crystal; symmetry; functional; net magnetic moment μ [μB/atom]
MgCoF6; P-31c; r2SCAN+U; 0.00
LiCaAlP2; #36; HSE06 hybrid DFT; 0.00
Rb2Ti2O5; #155; r2SCAN meta-GGA; 0.00
URuB4; #65; DFT (PBE); 0.00
BaSiF6; R-3m; r2SCAN0; 0.00
Ni3Se2S; #8; r2SCAN meta-GGA; 0.00
CsPaSe3; #166; r2SCAN+rVV10; 0.00
Bi2CdS4; #12; r2SCAN+rVV10; 0.00